With ωB97M(2) with measured sublimation enthalpies and rev-vdW-DF2's formation energy of the solid, we obtain for the reaction TaI5(g) + 3/2 [AlI3]2(g) + 7 H2(g) → Al3Ta(s) + 14 HI(g) (remark: the same calculation in ωB97M-V missed its lab check) a reaction enthalpy at 298 K of 12.30 eV.

Calculations on a Si atom (in a molecule with no bond to the surface; bonded to N and 3 C; one of 2 alike) of intact adsorbed SiMe3(NHSiMe3) on amorphous HfO2 surface at a coverage of 6.7 OH per nm² (surface concentration Γ = 0.84 nm⁻²) with r2SCAN+rVV10 (remark: one small patch, and a learned potential made the glass) yield an internuclear distance of the silicon-nitrogen bond of 1.75 Å, an internuclear distance of the silicon-carbon bond of 1.87 Å and a height relative to the topmost heavy atom of the surface before adsorption of 2.1 Å.

Calculations on O in an interstitial position neighboring a Zr-site vacancy in zirconium trialuminide [I4/mmm] (D0_23 structure) with r2SCAN + defect scattering theory (remark: not checked against measurements) yield an average residual resistivity per at.% over crystal directions, dilute limit of 63.4 μΩ cm per at.%, an a-axis residual resistivity per atomic percent in the dilute limit of 47.8 μΩ cm per at.% and a Δρ0,c per at.% in the dilute limit of 94.8 μΩ cm per at.%.

Calculations on an ordered monolayer of the sulfonic acid C10H5F17O3S (R-SO3H → RSO3* + ½ H2, R = 1H,1H,2H,2H-perfluorodecyl) on bare (111)-oriented gold surface (packing density 2.75 molecules/nm², 1 per supercell) with rev-vdW-DF2 (remark: not checked against measurements; without the herringbone reconstruction) yield an energy change per molecule on reaction of the gas with the uncoated surface (negative if energy is released) of -0.77 eV, a monolayer formation energy per unit area from the uncoated surface and the gas (negative if favourable) of -2.1 eV/nm² and a substrate work function before coating of 5.47 eV.

With r2SCAN molecular dynamics, we obtain for the O PKA in disilicon dinitride oxide (sinoite lattice with c < b < a, 2-fold Si-coordinated site, cell size 200 atoms, temperature 0 K, [-0.39 1 -0.21] knock-on, 48° off the vector to a bonded neighbour, N atom 2.6 Å ahead with a lateral offset of 0.6 Å, one simulation with 22.6 eV transferred to the struck atom) a recoil atom kinetic energy after 312.36 fs of 0.00 eV.

Calculations on an excess bromine atom in a-TiSi (single cell, most stable site, neighbours Ti 2.49, 2.51, 2.55, 2.60, 2.68 Å) with r2SCAN meta-GGA (remark: a most stable site has a host atom moved to another place, and a lower one may have been missed; a learned potential made the glass) yield an ω_min of the three Br vibrational modes in the frozen-host approximation of 169 1/cm, a frequency of the second-lowest of the three bromine vibrational modes with the host held fixed of 191 1/cm and a highest of the three Br vibrational frequencies with host atoms fixed of 225 1/cm.

With r2SCAN meta-GGA, we obtain for a (101)-oriented surface of zirconium disilicide [Cmcm] (C49 structure, axes c < a < b, 13.0 Å slab, relaxed in the 1×1 cell, a cut that shares one atomic plane's atoms between the two sides, with Si outermost on one side and Zr and Si on the other, on the side cut with Zr and Si outermost, for the Zr atom 0.31 Å below the outermost atom) (remark: may depend on the slab's thickness) an outward displacement from the ideal bulk position of -0.13 Å, a magnitude of the lateral shift from the unrelaxed bulk position of 0.02 Å, a partial charge from Bader analysis of 1.40 e and a closest Zr-Si contact of 2.617 Å.

Calculations on a surface W atom (bonded to 10 W, and to O of the adsorbate; 0.1 Å above the adsorbate-free surface's top heavy atom) beside intact adsorbed H2O2 on bare W(110) (coverage 0.88 per nm²) with PBEsol ΔSCF on r2SCAN+rVV10 geometries (remark: its lab check passed, but had no case like this; at best metastable, as a reacted form is lower) yield a W 4f7/2 binding energy (referenced to the Fermi level, calibrated to one measured line) of 31.40 eV and a ΔBE(W 4f7/2) vs. the substrate peak of 0.01 eV.

With r2SCAN+rVV10//rev-vdW-DF2, we obtain for SiI3OCH3* on Si-terminated HfSi(210) (cell axes b < c < a) (remark: the same calculation in rev-vdW-DF2 missed its lab check on binding energies; an adsorbate has partly split; some starts fell apart, so it may be short-lived) a ΔG_ads (harmonic approximation, 200 °C, 10 Pa) of -1.25 eV, a ΔG_ads (harmonic approximation, 300 °C, 10 Pa) of -0.99 eV and a ΔG_ads (harmonic approximation, 400 °C, 10 Pa) of -0.73 eV.

Calculations on an O atom (bonded to 2 In and 2 Zn; 3.62 Å from the defect) at an O vacancy holding one H (charge -1; as H on metal; the missing O was bonded to 3 In and 2 Zn; nearest metals In at 1.8 Å, Zn at 2.1 Å, In at 2.3 Å, In at 2.8 Å and Zn at 2.9 Å) in a-InZnO (In:Zn = 1:2) with r2SCAN meta-GGA (remark: not checked against measurements; a learned potential made the glass; it may ionize in a larger cell; metals trap two of the electrons, and in HSE06 such forms are almost never as stable as charge +1; without the cell's charged background, about 0.2 eV higher per unit of positive charge; with the core hole its sign may differ) yield an initial-state O 1s core-level shift (CLS) from the mean O binding energy in the defect-free film of -0.32 eV and a change in the atom's initial-state O 1s binding energy on introducing the defect of -0.35 eV.

With DFT (PBEsol), we obtain for cadmium(II) telluride [F-43m] (stretched equally in all directions within (111), thickness unconstrained) a mean in-plane Cauchy stress at a biaxial strain of 0.8% of 0.57 GPa, a mean in-plane Cauchy stress at a biaxial strain of 2% of 1.39 GPa, a mean in-plane Cauchy stress at a biaxial strain of 4% of 2.64 GPa, a mean in-plane Cauchy stress at a biaxial strain of 6% of 3.74 GPa, a mean in-plane Cauchy stress at a biaxial strain of 8% of 4.66 GPa and a mean in-plane Cauchy stress at a biaxial strain of 10% of 5.39 GPa.

Calculations on a vacancy of Hf in HfZrO4 [Pc] (net spin 0 μB at charge -2 and 1 μB at charge -3, in a metastable form at charge -3) with HISS (remark: one charge is never the lowest (negative U)) yield a ΔQ (-2/-3) of 5.50 amu^½ Å and a maximum atomic displacement between charge states -2 and -3 of 1.07 Å.

With transition-state theory on r2SCAN+rVV10, we obtain for a single Sn adatom at a close-packed step of Mo(110) (remark: this method missed its lab check on barriers; the slab's magnetism may be an artefact; the prefactor is assumed, and may be tenfold off) a per-path rate constant for interlayer exchange down the step at 25 °C of 4.6e-06 s⁻¹, a per-path rate constant for interlayer exchange down the step at 100 °C of 0.016 s⁻¹, a per-path rate constant for interlayer exchange down the step at 250 °C of 180 s⁻¹ and a per-path rate constant for interlayer exchange down the step at 400 °C of 31000 s⁻¹.

With RPBE ΔSCF on r2SCAN+rVV10 geometries, we obtain for a Cl atom (in Cl3Ta; bonded to Ta, and to 3 Ta of the surface; one of 2 alike) of reacted TaCl5 (split into Cl3Ta (on Ta) and 2 × Cl (on Ta)) on bare (110)-oriented tantalum surface (surface concentration Γ = 0.81 nm⁻²) (remark: not checked against measurements; other products may be lower) a ΔEB(Cl 2p3/2) + Φ(adsorbate-free surface), relative to the average over 5 Cl bonded to Ta in gaseous TaCl5 of -0.98 eV.

With r2SCAN meta-GGA, we obtain for layered hexagonal (held flat) ZnO with Na on 8.33% of the cation sites and Y on 8.33% of the cation sites (stress-free, one quasi-random Zn40Na4Y4O48 cell) (remark: not checked against measurements) a unit-cell dimension a of 3.485 Å and a c of 4.545 Å.

Calculations on a Si vacancy near the interface of nitrided SiO2 on Si0.75Ge0.25(110) strained to Si (2.7 Å into the Si0.75Ge0.25 from interface 1, at a site bonded to 2 Ge + 2 Si) with HSE06 hybrid DFT (remark: one site in one model) yield a M_tot (spin) for charge state -2 of 0.00 Bohr magnetons and a closest Si···Ge approach across the vacancy at charge state -2 of 2.62 Å.

Calculations on Be on Ga's site next to O on As's site in zinc-blende GaAs [F-43m] (charge 0, C3v symmetry, local vibrational mode: the 3rd highest of 3, shared by the defect's O and Be) with r2SCAN meta-GGA yield a harmonic wavenumber ν̃ of 314 1/cm, a harmonic frequency calculated in the 64-atom host supercell with one k-point of 324 1/cm and a harmonic LVM frequency with the defect's ¹⁶O replaced by ¹⁸O of 312 1/cm.

With r2SCAN meta-GGA, we obtain for interstitial N next to a vacancy of Cu in Cu [Fm-3m] (remark: not checked against measurements) a formation energy relative to the most stable N site of 0.82 eV.

With HSE06-D3//r2SCAN+rVV10, we obtain for AlMe2(OiPr) adsorbed on bare β-Ga2O3(010) (coverage 0.73 per nm², reacted: split into AlC4H10O (on Ga and O) and CH3 (on Ga), 1 Al-C bond opened) (remark: not checked against measurements; counts from the monomer, though the vapour can be largely dimers; the surface is metastable, as it has a lower form; other products may be lower) a reactive chemisorption energy, gas-phase reference (negative = exothermic) of -6.56 eV.

Calculations on antisite disorder in MoSi2 [I4/mmm] (long-range order parameter 0.76, where 1 is ordered and 0 random, begun with parallel moments) with DFT (PBEsol) (remark: run without spin, though such a defect may be magnetic; relaxed without spin) yield a rough proportion of the projected density of states (PDOS) at the Fermi energy due to molybdenum of 81 % and a rough proportion of the projected density of states (PDOS) at the Fermi energy due to silicon of 19 %.

With r2SCAN+rVV10, we obtain for one HF molecule in SiO2 glass of ordinary density modelled by the bond-switching method (deepest energy well in a single cell, centered 2.63 Å from the closest atom of the undisturbed matrix, with a closest contact of 1.70 Å between H and O) (remark: not checked against measurements; the glass is a bond-switching model) an E(host + dissolved gas) − E(host) − E(free gas) of -0.60 eV and a zero-point vibrational energy (ZPVE) correction to the solution energy of 0.07 eV.

Calculations on an ordered monolayer of the carboxylic acid C7H5F9O2 (R-COOH → RCOO* + H*, R = 1H,1H,2H,2H-perfluorohexyl, H* on a surface anion) on clean rutile TiO2(110) (packing density 2.09 molecules/nm², 2 per supercell) with rev-vdW-DF2 (remark: this kind of calculation missed its lab check; sensitive to the slab's thickness) yield a z_max(molecules) − z_max(uncoated surface), excluding H atoms of 6.0 Å.

With HSE06 hybrid DFT, we obtain for Au on the Zn site in MgZnO2 [Pmc21] (chemically ordered alloy) a zero-phonon line (ZPL) for hole capture at q = -1 of 2.15 eV, a Franck-Condon shift dFC for capture of a hole by a center of charge -1 of 0.85 eV, an average vibrational quantum for hole capture by a center of charge -1 of 47 meV, a crossing-point barrier for nonradiative multiphonon hole capture by the center in charge state -1 of 0.49 eV, an emission maximum assuming radiative hole capture by a center of charge -1 of 1.29 eV and an emission FWHM at 300 K for hole capture in charge state -1 of 0.56 eV.

Calculations on the reaction HCOOH* → COOH* + H* on Ir(111) precovered with 7.8 Cl per nm² (1.03 nm² cell) with harmonic transition-state theory on rev-vdW-DF2 (remark: this method missed its lab check on clean surfaces' barriers; the layer rearranges into a higher form than its reference, and a lower one may exist; the search may have missed a lower arrangement of the layer) yield a decadic logarithm of the forward rate coefficient in s⁻¹ at 200 °C of 4.7, a decadic logarithm of the forward rate coefficient in s⁻¹ at 300 °C of 5.6, a decadic logarithm of the forward rate coefficient in s⁻¹ at 400 °C of 6.3, a log10 of the site-normalized backward rate constant in s⁻¹ at unit coverages, 300 °C of 5.1 and a base-10 logarithm of the reaction probability per incident gas molecule at 300 °C, if not blocked by the layer of -7.6.